{"compound": "monoclinic potassium dihydrogen phosphate", "space_group": "Cm, No. 8", "method": "r2SCAN0", "computed E_gap [eV]": 8.2, "measured": "KH2PO4 (I-42d): band gap 6.95 eV (298 K)"}